Simulation summary

| formula | case | method | theoretical minimum direct band gap [eV] |
|---|---|---|---|
| GeSb2Te4 | sheet | WC | 0.514 |